First-principles data

Calculations on Sc in place of one Ru atom 4.6 Å below the Ru(10-10) surface with RPBE on rescaled rev-vdW-DF2 geometries (remark: the same calculation in rev-vdW-DF2 missed its lab check on pure metals) yield a substitution energy (Sc taken from solid Sc, Ru returned to solid Ru) of -0.23 eV.

With ωB97M-V/C-PCM//B3LYP-D4, we obtain for the oxidation of the Si-Si bond in the silicon cluster model Si(SiH<sub>3</sub>)F<sub>2</sub>-SiH<sub>3</sub> by H<sub>2</sub>O<sub>2</sub> in aqueous solution (explicit solvation by 2 extra waters, 1 molar etchant, oxidation in more than one elementary step) (remark: this method missed its lab check; the change with temperature is unreliable) a log10 of the Eyring rate per bond in s⁻¹ (80 °C, 1 mol/L of etchant) of -0.8.

With rev-vdW-DF2, we obtain for an antiparallel bilayer of boron phosphide on MoS2 sliding from AbA Ba to AbA Cb stacking (bottom-up stacking notation, uppercase anions, strained into a commensurate 1×1 cell) (remark: not checked against measurements; this method probably binds layers somewhat too strongly) an interlayer binding energy (in AbA Cb stacking) of 22.98 meV/Å², a sliding barrier (out of AbA Cb stacking) of 28.87 meV per unit cell, a sliding barrier per area (out of AbA Cb stacking) of 3.281 meV/Å² and a sliding barrier (out of AbA Ba stacking) of 0.32 meV per unit cell.

Calculations on Ga<sub>2</sub>O<sub>3</sub> [#12] (β-Ga2O3 structure, b < c < a, β = 104°, uniaxial compression along [001], all other stress components relaxed) with r2SCAN (remark: past the first instability in r2SCAN) yield a volume change (at 24% compressive strain) of -13.9 %, a volume change (at 24.2% compressive strain) of -14.1 %, a volume change (at 24.5% compressive strain) of -13.6 %, a volume change (at 25% compressive strain) of -13.2 %, a volume change (at 25.5% compressive strain) of -12.2 % and a volume change (at 26% compressive strain) of -10.4 %.

With HSE06, we obtain for the silicon–hafnium complex (Si<sub>Al</sub>–Hf<sub>Al</sub>) in corundum (Al<sub>2</sub>O<sub>3</sub>) (charge +1, spin 1/2, about C3 symmetry, nucleus: O with 1 Si at 1.68 Å and 3 Al at 1.91 to 2.10 Å, 1.68 Å from the atom with the most spin, mean of 3 alike) (remark: this charge is never the stable one) an isotropic ¹⁷O hyperfine coupling a of -28.0 MHz, an axial ¹⁷O hyperfine coupling b (A∥ = a + 2b) of -4.44 MHz, a quadrupole coupling eQVzz/h of ¹⁷O of -3.45 MHz, a field-gradient asymmetry η of 0.83, a net spin on the atom (in its Voronoi cell) of 0.025 electrons and a net s spin on the atom (in its PAW sphere) of 0.003 electrons.

With HSE06 ΔSCF on r2SCAN+rVV10 geometries, we obtain for a C atom (bonded to 2 H and 2 C; C-C 1.52 to 1.53 Å) of intact adsorbed BuPO3H2 on SiO<sub>2</sub> (amorphous, 4.1 surface F per nm²) (adsorbate coverage of 0.69 per nm²) (remark: not checked against measurements; one small patch, and a learned potential made the glass; the surface is metastable, as it has a lower form) a core-level C 1s binding-energy shift (relative to C bonded to 2 H and 2 C in gaseous BuPO3H2, 1.52 and 1.53 Å from its heavy neighbours) of 0.52 eV.

With PBEsol on HSE06 geometries, we obtain for Ag on Hf's site in monoclinic HfO2 [P21/c] (charge +2, spin 1/2, about C1 symmetry, nucleus: O with 1 Ag at 2.07 Å and 3 Hf at 2.17 to 2.36 Å, 2.71 Å from the atom with the most spin) an isotropic ¹⁷O hyperfine coupling a of -1.90 MHz, an axial ¹⁷O hyperfine coupling b (A∥ = a + 2b) of -4.46 MHz, a quadrupole coupling eQVzz/h of ¹⁷O of -6.79 MHz and a net spin on the atom (in its Voronoi cell) of 0.027 electrons.

With r2SCAN+rVV10, we obtain for the etch step *InBr2 + Br2(g) → *InBr2-Br + Br (on 1 As), where Br is shared with In (Br2 splitting its Br-Br bond; once the site has reacted with 2 Br2) on InAs(110) at zero adsorbate coverage (lateral cell area of 1.57 nm²) (remark: not checked against measurements) a reaction energy (from the separated reactants to the product) of -2.95 eV.